DFT results

When orthorhombic As4Se3 (Pnma) is calculated with rVV10 (remark: without LO-TO splitting), the highest optical phonon frequency at Γ is 250 cm^-1.
When tetragonal ordered AgIn0.5Ga0.5Te2 (I-4) (at 8 GPa) is calculated with r2SCAN (remark: without LO-TO splitting), the highest optical phonon frequency at Γ is 238 cm^-1.
When hexagonal PtCu2Ag (P-6m2) is calculated with EAM (force field) (remark: without LO-TO splitting), the highest optical phonon frequency at Γ is 219 cm^-1.
We ran HSE06 on tetragonal SnGaZn2Ba (I4mm) (remark: without LO-TO splitting) and found that its highest optical phonon frequency at Γ is 169 cm^-1.
We ran vdW-DF-C09 on orthorhombic Bi2In2CuAg (F222) (remark: without LO-TO splitting) and found that its highest optical phonon frequency at Γ is 158 cm^-1.
When trigonal Sn2In3 (P-3m1) is calculated with PBEsol (remark: without LO-TO splitting), the highest optical phonon frequency at Γ is 118 cm^-1.
We ran PBEsol on orthorhombic ordered Cd0.25Zn0.75Se0.75Te0.25 (Pmm2) (+2.4% uniaxial strain along [010], other dimensions held) (remark: without LO-TO splitting) and found that its highest optical phonon frequency at Γ is 213 cm^-1.
We ran HSE06 on L12 CrPt3 (Pm-3m) (remark: without LO-TO splitting) and found that its highest optical phonon frequency at Γ is 215 cm^-1.
When tetragonal Ag2SbAlTe4 (I-4) is calculated with PBEsol (remark: without LO-TO splitting), the highest optical phonon frequency at Γ is 285 cm^-1.
When MgCdZnS3 (R3m) is calculated with HSE06 (remark: without LO-TO splitting), the highest optical phonon frequency at Γ is 362 cm^-1.
When orthorhombic InCd2PN4 (Pmn21) is calculated with PBEsol (remark: without LO-TO splitting), the highest optical phonon frequency at Γ is 890 cm^-1.
We ran LDA on ZrCl4 (I-42m) (at 4 GPa) (remark: without LO-TO splitting) and found that its highest optical phonon frequency at Γ is 436 cm^-1.